Computed values

crystal, system, theory, remark, result
"interfacial Al in the Mo(110)/Ta-TaN(0001) coincidence interface (Ta-terminated TaN, WC structure type)", "substituting on the most compressed Mo site, one solute atom per 1.05 nm², matched at 15:14 surface cells, rotated by 0.4°, TaN strained by 1.4% and -0.7%", r²SCAN, "not checked against measurements; an idealized interface, with no sites tried inside the TaN", segregation energy ΔE_seg from a bulk Mo substitutional site (negative if bound) 0.18 eV
silicon solute at the Σ9 (221)[11̄0] coincidence-site-lattice symmetric tilt boundary in bcc molybdenum, one solute atom per 0.89 nm², GGA-PBEsol, the same calculation in r2SCAN missed its lab check, "lowest segregation energy, referenced to a substitutional site in bulk Mo (negative values favour segregation) -1.24 eV"
interfacial Re at coincident Mo(001)/TiN(001), "one solute atom per 0.79 nm², matched at 8:9 surface cells, rotated by 45°, TiN strained by -0.7% and -0.7%", r²SCAN, "not checked against measurements; an idealized interface, with no sites tried inside the TiN", "lowest segregation energy, referenced to a substitutional site in bulk Mo (negative values favour segregation) -0.74 eV"
W at the coincidence-site interface formed by Mo(110) and wurtzite-type AlN(0001̄) with N termination, "one solute atom per 0.84 nm², matched at 6:5 surface cells, rotated by 19.5°, AlN strained by 1.4% and -0.6%", r²SCAN, "not checked against measurements; an idealized interface, with no sites tried inside the AlN", "lowest segregation energy, referenced to a substitutional site in bulk Mo (negative values favour segregation) -0.01 eV"
Re at the coincidence boundary between Mo (110) and Ru (0001), "substituting on the most open Mo site, one solute atom per 1.05 nm², matched at 15:16 surface cells, rotated by 24.7°, Ru strained by 3% and 0.9%", r²SCAN, "not checked against measurements; an idealized interface, with no sites tried inside the Ru", segregation energy ΔE_seg from a bulk Mo substitutional site (negative if bound) 0.02 eV
Nb segregant at the coincidence interface between Mo(110) and β-Si₃N₄(0001), "substituting on the most compressed Mo site, one solute atom per 1.05 nm², matched at 15:2 surface cells, rotated by 19.5°, Si3N4 strained by 3.6% and 1.5%", r²SCAN, "not checked against measurements; an idealized interface, with no sites tried inside the Si3N4", segregation energy ΔE_seg from a bulk Mo substitutional site (negative if bound) -0.49 eV
S at the coincidence interface of Mo(110) with bcc Ta(110), "one solute atom per 0.63 nm², matched at 9:8 surface cells, rotated by 19.5°, Ta strained by 1.1% and 1.1%", GGA-PBEsol, "not checked against measurements; an idealized interface, with no sites tried inside the Ta; an atom of the conductor has entered the other material", "lowest segregation energy, referenced to a substitutional site in bulk Mo (negative values favour segregation) -2.08 eV"
Zr at the Mo(110)/α-Al₂O₃(0001) coincidence interface with Al-terminated α-Al₂O₃, "one solute atom per 0.77 nm², matched at 11:4 surface cells, rotated by 7.1°, Al2O3 strained by 2.4% and -3.9%", RPBE, "not checked against measurements; an idealized interface, with no sites tried inside the Al2O3; the cell's two interfaces act on each other across the thin layer", "lowest segregation energy, referenced to a substitutional site in bulk Mo (negative values favour segregation) -1.98 eV"